DFT results

MN12-SX gives trigonal Mo$_4$S$_7$Te (P3m1) a computed max. energy gap near E$_F$ of 0.457 eV and a computed energy gap between occupied and unoccupied states of 0.457 eV.
HSE06 predicts that the point defect Si$_\text{O}$ in magnetite (iron(II,III) oxide) (12.5% Si) has a total magnetization of the cell of 18 μB and a largest local spin magnetic moment μ$_{spin}$ of 4.076 μB.
PBEsol predicts that a (11-20) film of YCuP (about 8 Å thick (on the ordered crystal's own axes)) has a length of lattice vector a of 3.894 Å, a length of lattice vector b of 6.743 Å, an average nearest-neighbor distance of 2.444 Å and a geometric thickness (center to center of the outermost atoms) of 5.907 Å.
PBEsol+DMFT gives hexagonal NbCu$_2$(10-10) surface (P6$_3$/mmc) (4.2 Å film) a long-time d-shell moment in the paramagnet (maximum over sites) of 0.275 μB, a largest instantaneous d-shell magnetic moment of 1.807 μB and a QP mass enhancement of 1.159.
r²SCAN+SOC predicts that the (100) surface of Hf4Rh3Zn (I4/mmm) (11.6 Å film) has a computed bandgap energy of 0.0 eV.
HSE06 predicts that monoclinic Sr$_2$LuBiO$_6$ (P2$_1$/c) has a minimum distance between any two atoms of 2.088 Å.
PBEsol predicts that the point defect Mg$_\text{Mo}$ (10-fold site) in monoclinic MoAl$_4$ (Cm) (1 in 6) has a substitution energy of 2.1 eV.
PBEsol+DMFT predicts that the neutral point defect V$_\text{As}$ in tetragonal YNbAsO (P4/nmm) (32-atom cell) has a long-time d-shell moment in the paramagnet (maximum over sites) of 0.185 μB and a largest instantaneous d-shell magnetic moment of 1.746 μB.
r2SCAN predicts that monoclinic Sc$_3$SiTe$_2$(010) surface (C2/m) (12.0 Å film) has an E$_{vac}$ − E$_F$ of 3.7 eV.
r²SCAN+D3(BJ) predicts that MgZr2Au3 (P4/mmm) (remark: doubtful: it includes the strain energy of another functional's geometry) has a ΔE$_f$ of -0.6 eV per atom.
PBEsol gives monoclinic Ag$_3$Al(001) surface (C2/c) (9.4 Å film) a surface energy σ of 1.0 J m-2.
MACE-MPA-0 (machine-learned potential) gives rhombohedral Mg$_3$ZrCu$_4$ (R-3m) (remark: without LO-TO splitting) an ω$_{max}$(Γ) of 254 1/cm.
HSE06 predicts that the neutral point defect V$_\text{Mg}$ in tetragonal MgPt$_2$Ni (P4/mmm) (32-atom cell) (remark: doubtful) has a total magnetization of the cell of 13.03 μB.
r²SCAN+SOC gives the point defect Hf$_\text{Ti}$ in tetragonal MgTi$_2$Nb (P4/mmm) (1 in 16) (remark: doubtful: it includes the strain energy of another functional's geometry) a substitution energy of 0.1 eV.
HSEsol gives RhCu4Zn5 (P4/mmm) a DOS near E$_F$ (about ±0.2 eV) of 0.223 states/eV per atom.
HISS gives monoclinic Ge$_2$STe(010) surface (P2$_1$/m) (8.0 Å film) a computed lowest direct bandgap of 1.128 eV.
r2SCAN gives the point defect S$_\text{C}$ (next to 6 Zr) in monoclinic Al$_4$Zr$_2$C$_5$ (C2/m) (1 in 15) a length of lattice vector a of 5.839 Å, a length of lattice vector b of 3.371 Å, a lattice parameter c of 13.93 Å, an average nearest-neighbor distance at the 6-coordinate dopant site of 2.536 Å and a relative variation of the volume per atom of 2.579 %.
HSE06 predicts that orthorhombic Ru$_3$CuAl$_8$(010) surface (Immm) (8.3 Å film) has a computed bandgap energy of 0.0 eV.
PBEsol predicts that the (111) surface plane of cubic Pt$_3$O$_4$ (platinum(II,IV) oxide) (Pm-3n) (8.1 Å film) has an E$_{vac}$ − E$_F$ of 5.5 eV.
WC predicts that monoclinic Ir$_2$Rh$_3$(010) surface (P2$_1$/m) (7.6 Å film) has a DOS near E$_F$ (about ±0.2 eV) of 1.727 states/eV per atom.
PBEsol+DMFT predicts that rhombohedral V$_2$Te$_3$ (R-3c) has a long-time d-shell moment in the paramagnet (maximum over sites) of 2.159 μB and a largest instantaneous d-shell magnetic moment of 2.663 μB.
MACE-MPA-0 (machine-learned potential) predicts that the neutral point defect v$_\text{Co}$ in cubic V$_2$MoCo (Fm-3m) (32-atom cell, from the pure elements) has a formation energy E$_f$ of 3.2 eV.
PBEsol predicts that the neutral point defect V$_\text{Y}$ (next to 1 Sn and 5 Te) in tetragonal Y$_5$SnTe$_4$ (I4/m) (30-atom cell) has a DOS near E$_F$ (about ±0.4 eV) of 0.379 states/eV per atom.
r²SCAN+D3(BJ)-ATM predicts that rhombohedral ZnIn$_2$SnO$_6$ (R3) has a computed max. energy gap near E$_F$ of 1.917 eV and a computed energy gap between occupied and unoccupied states of 1.917 eV.